First-principles data

When Al2NP (space group R3m) (at 2.5 GPa) is calculated with r²SCAN, the lattice constant a is 3.433 Å, the lattice constant c is 17.27 Å, the density is 2.797 g/cm³, the mean distance to the nearest neighbour is 2.014 Å, the shortest distance from N to its first shell of neighbours is 1.888 Å and the longest distance from N to its first shell of neighbours is 2.049 Å.
We ran r2SCAN+D3(BJ) on Ge3Ga3Sb3Se2S (space group P31m, no. 157) and found that its volume is 26.8 Å³/atom.
We ran GGA-PBEsol on the Y-Nb-Ga compound YNbGa (space group P4/nmm, no. 129) and found that its density of states within about 0.2 eV of the Fermi level is 0.821 states/eV per atom, its Drude plasma energy (mean over directions) is 3.673 eV, its Drude plasma energy (in the basal plane) is 4.247 eV, its Drude plasma energy (along c) is 2.099 eV, its resistivity times mean free path, ρλ (mean over directions) is 16.86 10⁻¹⁶ Ω m² and its resistivity times mean free path, ρλ (in the basal plane) is 13.13 10⁻¹⁶ Ω m².
We ran r²SCAN on La2YCuO6 (lanthanum yttrium copper oxide) (space group P2/m, no. 10) and found that its mean distance from La to its 6 nearest neighbours is 2.415 Å and its mean distance from Y to its 6 nearest neighbours is 2.423 Å.
When BaSr3O4 (space group Pm-3m) (-2% biaxial strain in the (001) plane) is calculated with GGA-PBEsol (remark: without LO-TO splitting), the top optical phonon is 317 cm-1.
We ran HSE on Sc2HfInC (scandium hafnium indium carbide) (space group P4/mmm, no. 123) (+1% axial strain in the [110] direction) and found that its volume is 18.6 Å³/atom.
We ran AM05 on Ba2SbBr (space group P4/mmm, no. 123) and found that its bulk modulus is 28 GPa.
We ran r²SCAN on CaGeF6 (space group Fm-3m, no. 225) and found that its volume is 16.5 Å³/atom.